Relaxed structures from a DFT study of interstitial O near the interface of orthorhombic HfO2(100) on amorphous SiO2

They can include metastable forms and reference structures, such as a clean host or a free molecule. Learned potentials proposed many of the starting structures, and made any amorphous part.

A periodic cell (Hf50O175Si37, charge -2), relaxed in r2SCAN:
262
Lattice="11.2608 0 0 0.0512 11.2991 0 0 0 25.829" pbc="T T T"
O 9.666 7.949 0.02
O 11.187 10.19 0.027
O 6.741 1.037 0.117
O 2.886 5.991 0.152
O 4.948 7.615 0.205
O 9.303 1.872 0.273
O 0.369 6.742 0.319
O 7.257 8.811 0.259
O 4.874 4.113 0.42
O 2.473 10.898 0.382
Hf 2.426 1.815 0.958
Hf 9.109 4.084 0.959
Hf 1.116 4.944 1.002
Hf 3.572 9.29 1.129
Hf 11.287 8.551 1.195
Hf 4.641 5.854 1.286
Hf 6.845 10.662 1.261
Hf 10.454 0.586 1.439
Hf 5.902 2.764 1.352
Hf 8.223 7.348 1.414
O 8.794 10.67 1.728
O 4.254 1.556 1.769
O 10.903 3.64 1.836
O 6.584 6.14 1.861
O 1.887 8.382 1.893
O 0.994 1.047 2.441
O 7.709 3.28 2.407
O 2.053 3.353 2.441
O 5.361 10.011 2.407
O 8.899 5.552 2.558
O 4.192 7.831 2.63
O 9.935 7.861 2.554
O 6.496 0.979 2.692
O 3.246 5.52 2.652
O 11.033 10.161 2.663
O 0.762 6.057 2.928
O 5.333 3.937 3.033
O 7.52 8.591 2.977
O 3.064 10.621 3.001
O 9.803 1.582 3.095
Hf 4.649 0.478 3.613
Hf 0.31 2.793 3.628
Hf 7.083 5.049 3.646
Hf 2.47 7.266 3.633
Hf 9.288 9.616 3.719
Hf 7.952 1.775 4.01
Hf 3.467 4.012 4.024
Hf 10.318 6.231 4.028
Hf 5.675 8.522 3.972
Hf 1.305 10.798 3.986
O 3.521 1.913 4.446
O 10.344 4.169 4.495
O 5.848 6.452 4.46
O 1.286 8.713 4.483
O 8.089 11.011 4.495
O 0.547 1.241 5.009
O 7.305 3.513 5.045
O 9.571 8.026 5.031
O 5.083 10.286 5.032
O 2.796 5.764 5.106
O 1.729 3.489 5.217
O 8.49 5.732 5.173
O 3.95 8.02 5.204
O 10.715 10.289 5.225
O 6.169 1.265 5.257
O 6.95 8.739 5.647
O 9.155 1.954 5.701
O 4.681 4.184 5.727
O 0.247 6.471 5.699
O 2.512 11.004 5.7
Hf 2.362 1.751 6.298
Hf 9.121 3.997 6.296
Hf 4.609 6.291 6.263
Hf 0.114 8.572 6.273
Hf 6.875 10.833 6.265
Hf 10.355 0.574 6.625
Hf 8.131 7.335 6.56
Hf 3.697 9.621 6.629
Hf 5.869 2.815 6.675
Hf 1.439 5.075 6.664
O 10.983 3.942 7.097
O 6.442 6.093 7.083
O 1.974 8.505 7.114
O 8.676 10.682 7.13
O 4.17 1.662 7.211
O 0.902 1.062 7.555
O 9.918 7.864 7.588
O 7.636 3.4 7.705
O 3.235 5.596 7.691
O 4.372 7.886 7.749
O 5.486 10.162 7.7
O 6.585 1.097 7.848
O 8.819 5.603 7.783
O 11.019 10.12 7.796
O 2.053 3.345 7.951
O 9.79 1.823 8.226
O 7.518 8.379 8.211
O 0.851 6.209 8.309
O 3.14 10.688 8.381
O 5.287 3.876 8.475
Hf 2.597 7.362 8.844
Hf 0.191 2.84 8.888
Hf 6.985 5.164 8.901
Hf 9.116 9.606 8.923
Hf 4.872 0.57 9.031
Hf 10.262 6.372 9.121
Hf 1.265 10.69 9.12
Hf 7.934 1.902 9.345
Hf 5.716 8.653 9.268
Hf 3.498 3.983 9.425
O 1.26 8.637 9.642
O 10.407 4.373 9.721
O 5.811 6.57 9.738
O 8.602 0.041 9.808
O 0.639 1.181 10.028
O 3.616 1.919 10.008
O 9.665 8.043 10.185
O 2.786 5.786 10.278
O 8.419 5.941 10.31
O 3.906 8.094 10.307
O 6.318 1.197 10.411
O 10.77 10.227 10.352
O 5.119 10.321 10.394
O 7.292 3.683 10.466
O 7.375 9.148 10.525
O 1.672 3.499 10.641
O 9.385 2.272 10.853
O 0.097 6.502 11.017
O 2.228 10.823 11.045
O 4.714 4.361 11.2
Hf 2.155 1.537 11.422
Hf 9.119 4.256 11.386
Hf 0.191 8.59 11.432
Hf 9.998 0.429 11.507
Hf 4.493 6.533 11.474
Hf 8.204 7.581 11.721
Hf 1.341 5.252 11.853
Hf 6.682 10.791 11.876
O 6.355 6.78 12.284
O 1.874 8.359 12.347
Hf 6.024 3.365 12.426
O 8.393 0.056 12.488
O 0.289 1.496 12.54
O 10.89 4.045 12.451
Hf 3.272 9.787 12.562
O 9.811 8.146 12.848
O 8.655 5.798 12.858
O 3.117 5.895 12.883
O 4.52 8.15 12.932
O 10.902 10.3 12.909
O 3.271 0.796 12.957
O 6.048 1.422 12.981
O 7.133 8.97 12.963
O 8.156 3.425 13.085
Si 0.248 2.874 13.347
O 1.858 3.294 13.297
O 5.151 10.597 13.305
Si 6.034 7.901 13.594
O 4.351 2.939 13.729
Si 4.713 0.87 13.773
O 0.867 5.875 13.759
O 6.285 4.709 13.875
Si 7.892 4.846 13.95
Si 10.242 9.27 13.969
Si 2.331 6.151 14.338
O 2.567 9.952 14.399
Si 3.024 3.435 14.484
O 10.934 2.699 14.8
O 0.208 8.683 14.841
O 6.298 7.422 15.028
O 9.064 9.604 15.041
O 2.914 4.878 15.177
O 2.496 7.451 15.263
Si 1.758 8.899 15.28
O 4.712 0.861 15.429
O 8.562 5.053 15.401
O 2.637 2.344 15.627
O 0.254 0.315 15.964
Si 10.923 1.802 16.134
Si 3.956 1.878 16.446
O 9.393 7.404 16.436
O 9.357 1.653 16.513
Si 9.015 8.977 16.547
O 4.809 3.263 16.637
Si 9.252 5.819 16.646
O 1.589 9.472 16.814
O 10.654 5.061 16.995
Si 0.385 10.493 17.156
O 0.424 2.669 17.27
O 7.322 3.112 17.252
O 7.61 9.202 17.365
O 10.207 9.751 17.371
Si 8.547 2.223 17.78
Si 5.893 3.649 17.759
O 3.613 1.367 17.954
O 8.475 5.586 18.032
Si 10.925 3.859 18.057
O 5.945 5.209 18.193
O 0.647 0.066 18.494
O 7.986 0.968 18.614
O 9.57 3.151 18.644
Si 6.944 8.939 18.83
Si 7.227 5.853 18.978
O 5.513 2.779 19.074
O 5.336 9.067 19.159
O 0.563 4.359 19.283
O 7.229 7.423 19.274
Si 4.231 1.853 19.386
O 1.217 6.911 19.669
Si 8.315 0.11 19.934
O 7.657 9.97 19.858
O 0.485 9.382 20.048
Si 0.22 10.958 19.978
O 4.753 0.565 20.181
O 9.929 11.236 20.162
Si 1.094 5.436 20.33
O 3.26 2.649 20.43
O 7.413 5.097 20.396
O 3.009 8.74 20.44
Si 1.473 8.244 20.559
Si 4.619 8.79 20.602
O 2.563 5.084 20.871
O 0.927 0.48 21.128
O 7.81 0.952 21.191
O 5.017 4.421 21.193
O 5.145 7.435 21.32
Si 3.518 3.928 21.427
O 0.14 5.512 21.64
Si 6.529 4.652 21.67
O 5.024 9.904 21.717
Si 4.668 0.179 21.754
O 0.985 7.946 22.078
O 3.216 0.437 22.334
O 7.135 3.288 22.261
Si 7.168 1.695 22.431
Si 1.651 0.678 22.545
O 5.695 1.06 22.64
O 6.479 5.797 22.816
Si 0.423 6.604 22.814
Si 5.436 7.038 22.869
O 3.339 3.706 23.026
O 1.374 2.155 23.145
O 4.063 6.69 23.622
O 1.221 10.88 23.644
O 8.103 1.43 23.73
O 10.332 6.728 23.673
O 6.154 8.237 23.714
O 1.609 6.209 23.818
Si 2.506 2.847 24.131
Si 2.808 6.947 24.651
O 3.32 1.719 24.925
O 2.642 8.473 25.15
Si 7.931 1.899 25.247
Si 5.875 8.663 25.234
Si 1.168 11.04 25.238
Si 10.162 6.4 25.268
O 1.891 3.558 25.502
O 10.666 4.758 25.516
O 7.435 3.394 25.612
O 5.207 10.085 25.628
O 0.61 1.21 25.753
O 8.617 5.851 25.797

A periodic cell (Hf50O175Si37, charge +1, net moment 1 μB), relaxed in r2SCAN:
262
Lattice="11.2608 0 0 0.0512 11.2991 0 0 0 25.829" pbc="T T T"
O 9.649 7.97 0.009
O 11.176 10.221 0.028
O 6.725 1.067 0.115
O 2.861 6.001 0.161
O 4.916 7.643 0.209
O 9.281 1.894 0.287
O 0.336 6.744 0.327
O 7.231 8.814 0.268
O 4.846 4.113 0.448
O 2.472 10.914 0.365
Hf 2.437 1.837 0.909
Hf 1.086 4.934 0.93
Hf 9.087 4.103 0.953
Hf 3.552 9.281 1.078
Hf 11.274 8.567 1.171
Hf 6.827 10.68 1.228
Hf 4.624 5.871 1.261
Hf 10.448 0.601 1.423
Hf 5.902 2.772 1.36
Hf 8.212 7.369 1.409
O 8.775 10.674 1.743
O 4.249 1.558 1.767
O 10.883 3.667 1.839
O 6.558 6.162 1.879
O 1.87 8.399 1.902
O 0.983 1.076 2.44
O 7.706 3.301 2.428
O 2.052 3.385 2.422
O 5.367 10.031 2.402
O 8.88 5.577 2.582
O 9.929 7.884 2.552
O 6.499 0.997 2.708
O 3.284 5.553 2.683
O 4.18 7.874 2.657
O 11.03 10.176 2.665
O 0.762 6.08 2.96
O 7.517 8.579 3.027
O 3.056 10.641 3.014
O 9.799 1.592 3.117
O 5.334 3.925 3.071
Hf 4.633 0.484 3.585
Hf 0.306 2.819 3.593
Hf 7.057 5.073 3.64
Hf 2.448 7.271 3.608
Hf 9.274 9.638 3.703
Hf 7.949 1.79 4.007
Hf 3.458 4.032 4.011
Hf 10.3 6.263 4.009
Hf 5.666 8.533 3.966
Hf 1.299 10.816 3.962
O 3.513 1.925 4.458
O 10.329 4.198 4.508
O 5.837 6.466 4.51
O 1.29 8.722 4.509
O 8.089 11.028 4.527
O 0.552 1.261 5.011
O 5.08 10.297 5.031
O 7.307 3.54 5.063
O 2.775 5.786 5.133
O 9.569 8.056 5.057
O 1.709 3.512 5.213
O 8.46 5.791 5.213
O 10.711 10.313 5.232
O 6.176 1.282 5.298
O 3.97 8.026 5.271
O 4.678 4.219 5.744
O 0.199 6.477 5.747
O 6.942 8.764 5.717
O 2.496 11.002 5.73
O 9.156 1.995 5.752
Hf 0.13 8.572 6.245
Hf 2.345 1.765 6.254
Hf 9.121 4.052 6.26
Hf 4.591 6.297 6.278
Hf 6.849 10.836 6.264
Hf 10.364 0.604 6.568
Hf 5.877 2.852 6.649
Hf 8.118 7.378 6.592
Hf 3.683 9.606 6.624
Hf 1.407 5.088 6.653
O 10.949 3.913 7.143
O 1.975 8.475 7.145
O 8.671 10.748 7.147
O 4.155 1.704 7.205
O 6.421 6.195 7.178
O 0.877 1.095 7.57
O 9.903 7.905 7.638
O 7.66 3.407 7.705
O 3.197 5.606 7.721
O 5.447 10.172 7.7
O 8.808 5.632 7.818
O 11.034 10.135 7.766
O 6.547 1.128 7.919
O 2.041 3.337 7.914
O 4.348 7.884 7.896
O 9.794 1.686 8.396
O 5.295 3.939 8.447
O 0.832 6.176 8.379
O 7.53 8.472 8.39
O 3.121 10.738 8.389
Hf 9.223 9.664 8.819
Hf 4.779 0.605 8.936
Hf 0.239 2.841 8.902
Hf 7.003 5.18 8.899
Hf 2.573 7.359 8.908
Hf 1.247 10.759 9.083
Hf 10.233 6.378 9.159
Hf 7.951 1.914 9.274
Hf 3.459 4.002 9.339
Hf 5.696 8.639 9.367
O 1.223 8.689 9.617
O 10.34 4.301 9.769
O 8.203 11.164 9.896
O 3.558 1.893 9.986
O 5.901 6.555 9.989
O 0.697 1.206 10.083
O 9.611 8.125 10.231
O 2.847 5.786 10.323
O 10.679 10.336 10.288
O 7.347 3.683 10.37
O 8.454 5.938 10.373
O 5.129 10.413 10.356
O 6.211 1.472 10.542
O 3.908 8.099 10.504
O 1.658 3.505 10.614
O 9.203 2.134 11.047
O 0.06 6.51 11.021
O 2.17 10.758 11.046
O 4.657 4.207 11.061
O 7.007 8.906 11.052
Hf 9.11 4.185 11.419
Hf 0.166 8.633 11.381
Hf 2.227 1.486 11.47
Hf 6.865 10.979 11.534
Hf 10.057 0.391 11.64
Hf 4.592 6.256 11.592
Hf 1.31 5.235 11.841
Hf 8.306 7.52 11.816
Hf 5.961 3.051 12.101
O 1.856 8.208 12.25
Hf 3.317 9.487 12.205
O 10.89 3.933 12.462
O 8.541 11.009 12.546
O 0.354 1.415 12.582
O 3.605 0.502 12.809
O 8.727 5.737 12.832
O 6.118 5.403 12.946
O 3.081 5.783 12.89
O 4.702 7.889 12.923
O 9.906 8.128 12.868
O 11.048 10.235 12.883
O 6.126 1.155 13.008
O 7.713 3.52 13.12
O 1.943 3.154 13.24
Si 0.312 2.807 13.383
O 5.572 10.162 13.386
O 7.267 7.975 13.54
O 4.497 3.076 13.56
Si 7.536 5.069 13.722
Si 4.91 0.413 13.789
O 0.854 5.735 13.782
Si 5.838 8.563 13.844
Si 10.384 9.235 13.995
O 2.861 9.692 14.169
Si 3.163 3.334 14.4
Si 2.32 5.997 14.369
O 10.945 2.591 14.8
O 0.389 8.646 14.786
O 9.231 9.618 15.066
O 2.927 4.723 15.177
O 2.579 7.313 15.238
Si 1.961 8.822 15.177
O 7.939 5.286 15.278
O 4.821 0.619 15.391
O 2.786 2.142 15.442
O 5.483 8.622 15.494
O 5.633 7.346 15.908
O 0.339 0.27 15.986
Si 10.942 1.728 16.173
O 9.357 7.334 16.265
Si 4.05 1.709 16.36
O 4.89 3.108 16.476
Si 8.996 5.772 16.461
O 9.382 1.513 16.554
O 10.315 4.826 16.634
Si 9.171 8.923 16.562
O 1.847 9.497 16.662
O 7.347 3.075 17.144
Si 0.588 10.406 17.128
O 0.403 2.685 17.262
O 10.457 9.56 17.344
O 7.765 9.173 17.378
Si 5.904 3.582 17.65
Si 8.513 2.157 17.759
O 3.678 1.251 17.865
Si 10.772 3.888 17.912
O 8.394 5.61 17.935
O 5.9 5.155 18.045
O 0.933 11.213 18.489
O 7.845 0.973 18.619
O 9.509 3.122 18.607
Si 7 8.938 18.832
Si 7.138 5.827 18.894
O 5.494 2.75 18.97
O 0.342 4.647 19.041
O 7.151 7.39 19.216
O 5.393 9.138 19.151
Si 4.243 1.793 19.314
O 1.253 7.007 19.649
Si 8.34 0.115 19.898
O 9.93 0.072 19.862
O 7.765 9.93 19.858
Si 0.256 10.966 19.939
O 4.795 0.554 20.159
Si 1.008 5.51 20.212
O 0.4 9.397 20.198
O 3.231 2.583 20.315
O 7.323 5.058 20.295
O 3.006 8.855 20.384
Si 1.495 8.3 20.59
Si 4.62 8.839 20.572
O 2.439 4.97 20.693
O 0.886 0.519 21.113
O 4.933 4.407 21.087
O 7.917 0.886 21.23
Si 3.439 3.884 21.301
O 5.082 7.456 21.288
Si 6.446 4.622 21.579
O 0.103 5.573 21.564
Si 4.673 0.187 21.738
O 5.027 9.913 21.723
O 1.106 7.921 22.12
O 7.086 3.265 22.151
O 3.21 0.474 22.291
Si 7.187 1.685 22.392
Si 1.639 0.682 22.517
O 5.721 1.044 22.617
O 6.401 5.762 22.733
Si 0.43 6.595 22.788
Si 5.392 7.028 22.826
O 3.275 3.699 22.915
O 1.334 2.141 23.144
O 4.027 6.7 23.614
O 1.232 10.879 23.629
O 8.101 1.495 23.723
O 10.338 6.744 23.656
O 6.144 8.191 23.705
O 1.572 6.146 23.836
Si 2.485 2.863 24.068
Si 2.767 6.933 24.632
O 3.321 1.763 24.894
Si 7.916 1.931 25.238
Si 10.14 6.419 25.244
O 2.591 8.458 25.156
Si 5.863 8.661 25.207
Si 1.162 11.057 25.216
O 1.873 3.576 25.453
O 10.632 4.763 25.495
O 7.415 3.421 25.634
O 5.2 10.09 25.601
O 0.608 1.226 25.75
O 8.6 5.875 25.808

A periodic cell (Hf50O175Si37, charge +2), relaxed in HSE06:
262
Lattice="11.2608 0 0 0.0512 11.2991 0 0 0 25.829" pbc="T T T"
O 11.156 10.228 0.026
O 6.709 1.08 0.139
O 2.863 6.009 0.147
O 4.932 7.645 0.197
O 9.266 1.91 0.295
O 0.328 6.755 0.312
O 7.233 8.837 0.26
O 4.857 4.136 0.436
O 2.443 10.912 0.366
Hf 2.407 1.832 0.916
Hf 9.075 4.109 0.934
Hf 1.079 4.947 0.911
Hf 3.54 9.272 1.03
Hf 11.248 8.569 1.161
Hf 6.801 10.682 1.23
Hf 5.885 2.785 1.347
Hf 4.613 5.88 1.256
Hf 10.424 0.605 1.411
Hf 8.193 7.373 1.386
O 8.75 10.7 1.749
O 4.221 1.598 1.786
O 10.866 3.7 1.839
O 6.542 6.185 1.882
O 1.851 8.427 1.881
O 0.941 1.092 2.438
O 7.675 3.324 2.42
O 2.022 3.39 2.432
O 5.327 10.06 2.399
O 9.889 7.904 2.538
O 8.853 5.589 2.573
O 4.159 7.883 2.622
O 6.47 1.016 2.714
O 3.241 5.569 2.659
O 10.998 10.186 2.652
O 0.729 6.118 2.941
O 7.482 8.62 2.994
O 3.022 10.684 3.026
O 9.771 1.616 3.11
O 5.304 3.968 3.055
Hf 4.596 0.508 3.571
Hf 0.266 2.833 3.58
Hf 7.029 5.089 3.623
Hf 2.417 7.294 3.574
Hf 9.233 9.66 3.674
Hf 5.632 8.556 3.937
Hf 1.263 10.83 3.944
Hf 7.921 1.808 3.994
Hf 3.427 4.048 3.99
Hf 10.269 6.278 3.985
O 3.502 1.954 4.481
O 10.31 4.223 4.516
O 5.818 6.5 4.505
O 1.249 8.745 4.487
O 8.066 11.054 4.53
O 0.525 1.278 5.008
O 9.534 8.073 5.034
O 5.054 10.32 5.027
O 7.281 3.556 5.055
O 2.747 5.802 5.105
O 1.681 3.525 5.214
O 8.431 5.806 5.202
O 3.926 8.056 5.221
O 10.667 10.338 5.215
O 6.154 1.303 5.31
O 4.654 4.245 5.732
O 0.172 6.505 5.72
O 6.914 8.794 5.69
O 2.461 11.034 5.721
O 9.129 2.025 5.75
Hf 2.31 1.776 6.236
Hf 9.081 4.071 6.243
Hf 4.554 6.322 6.234
Hf 0.072 8.594 6.203
Hf 6.827 10.852 6.243
Hf 10.333 0.625 6.546
Hf 5.835 2.87 6.635
Hf 1.362 5.104 6.612
Hf 8.076 7.394 6.562
Hf 3.659 9.634 6.578
O 1.932 8.524 7.096
O 4.106 1.752 7.24
O 10.906 3.948 7.155
O 6.375 6.222 7.178
O 8.636 10.804 7.156
O 0.827 1.135 7.568
O 9.854 7.931 7.611
O 7.605 3.438 7.702
O 3.143 5.635 7.681
O 5.404 10.21 7.695
O 10.995 10.165 7.741
O 8.754 5.656 7.813
O 4.313 7.912 7.81
O 6.496 1.155 7.931
O 2 3.371 7.932
O 0.768 6.213 8.327
O 7.495 8.519 8.335
O 9.759 1.727 8.411
O 3.078 10.777 8.372
O 5.243 3.976 8.453
Hf 2.482 7.414 8.78
Hf 9.199 9.684 8.791
Hf 4.725 0.62 8.927
Hf 0.188 2.87 8.893
Hf 6.942 5.206 8.883
Hf 10.19 6.39 9.13
Hf 1.2 10.794 9.065
Hf 7.916 1.934 9.254
Hf 3.409 4.008 9.315
Hf 5.662 8.678 9.294
O 1.157 8.724 9.57
O 10.284 4.315 9.808
O 8.215 11.209 9.914
O 5.863 6.627 9.983
O 0.678 1.247 10.078
O 3.586 1.962 10.071
O 2.715 5.808 10.241
O 9.6 8.143 10.187
O 3.79 8.152 10.324
O 10.649 10.367 10.274
O 7.288 3.69 10.362
O 8.408 5.954 10.361
O 5.078 10.414 10.368
O 6.186 1.446 10.516
O 1.63 3.523 10.636
O 7.028 8.952 10.937
O 11.271 6.526 11.004
O 2.132 10.801 11.03
O 9.098 2.17 11.114
O 4.713 4.383 11.083
Hf 9.016 4.218 11.418
Hf 4.321 6.416 11.357
Hf 0.146 8.654 11.351
Hf 2.165 1.514 11.488
Hf 6.856 10.955 11.502
Hf 9.988 0.402 11.634
Hf 1.222 5.237 11.842
Hf 8.296 7.561 11.755
Hf 5.844 2.946 11.994
O 1.858 8.238 12.182
Hf 3.285 9.559 12.193
O 10.787 3.959 12.504
O 0.275 1.446 12.578
O 8.495 11.01 12.558
O 4.724 7.942 12.677
O 3.557 0.467 12.84
O 3.038 5.819 12.842
O 8.504 5.771 12.834
O 9.907 8.105 12.834
O 10.992 10.235 12.858
O 6.049 1.087 12.982
O 1.875 3.153 13.243
O 7.326 3.729 13.167
Si 0.244 2.827 13.399
O 4.413 3.089 13.437
O 7.27 8.098 13.389
O 5.489 10.098 13.536
Si 4.864 0.362 13.83
O 0.832 5.724 13.78
Si 5.801 8.479 13.766
Si 10.363 9.211 13.973
Si 7.676 5.082 14.056
O 2.856 9.652 14.156
Si 2.304 6 14.342
Si 3.135 3.345 14.358
O 6.177 5.742 14.411
O 0.383 8.647 14.746
O 10.936 2.618 14.838
O 2.947 4.738 15.124
O 9.216 9.537 15.062
O 2.54 7.298 15.227
O 5.444 7.783 15.236
Si 1.941 8.806 15.168
O 4.812 0.646 15.414
O 2.824 2.186 15.436
O 8.567 5.058 15.374
O 6.316 6.718 15.483
O 0.379 0.258 15.94
Si 10.988 1.707 16.181
Si 4.076 1.767 16.375
O 9.508 7.325 16.392
O 4.971 3.126 16.488
O 9.44 1.491 16.579
Si 9.212 8.909 16.587
O 1.843 9.478 16.646
Si 9.337 5.749 16.653
O 10.704 4.934 16.927
Si 0.611 10.421 17.111
O 7.423 3.038 17.204
O 0.51 2.595 17.275
O 10.467 9.618 17.334
O 7.789 9.134 17.37
Si 5.98 3.559 17.689
Si 8.605 2.135 17.804
O 3.66 1.328 17.868
O 8.558 5.534 18.024
Si 10.987 3.784 18.054
O 6.038 5.127 18.09
O 0.955 11.239 18.46
O 9.636 3.076 18.63
O 7.95 0.951 18.664
Si 7.064 8.893 18.843
Si 7.278 5.782 18.946
O 5.524 2.727 18.987
O 5.456 9.055 19.145
O 7.276 7.352 19.215
Si 4.239 1.817 19.327
O 0.597 4.341 19.26
O 1.245 6.883 19.641
Si 8.418 0.069 19.932
O 7.811 9.901 19.858
Si 0.333 10.916 19.921
O 10.052 11.284 19.926
O 4.73 0.529 20.131
O 0.513 9.339 20.07
O 3.268 2.63 20.348
Si 1.122 5.416 20.313
O 3.064 8.698 20.349
O 7.425 5.043 20.363
Si 1.532 8.206 20.533
Si 4.669 8.764 20.558
O 2.59 5.057 20.844
O 0.98 0.444 21.1
O 5.047 4.339 21.156
O 7.999 0.842 21.26
O 5.175 7.412 21.299
Si 3.537 3.887 21.372
Si 6.551 4.593 21.642
O 0.163 5.496 21.62
Si 4.685 0.154 21.707
O 5.031 9.88 21.679
O 1.082 7.899 22.063
O 7.195 3.232 22.199
O 3.256 0.438 22.343
Si 7.237 1.643 22.396
Si 1.683 0.652 22.52
O 5.757 1.02 22.544
O 6.47 5.74 22.787
Si 0.441 6.59 22.786
Si 5.452 7 22.841
O 3.343 3.667 22.974
O 1.377 2.12 23.13
O 4.073 6.686 23.614
O 10.347 6.745 23.647
O 1.23 10.872 23.633
O 6.173 8.19 23.705
O 8.095 1.419 23.757
O 1.595 6.184 23.832
Si 2.502 2.84 24.084
Si 2.806 6.934 24.614
O 3.314 1.744 24.931
O 2.635 8.459 25.133
Si 7.902 1.925 25.244
Si 10.136 6.424 25.23
Si 5.873 8.667 25.196
Si 1.14 11.063 25.212
O 1.867 3.563 25.457
O 10.625 4.774 25.491
O 7.407 3.418 25.62
O 5.202 10.089 25.596
O 0.586 1.227 25.748
O 8.596 5.881 25.8
O 9.638 7.968 25.825
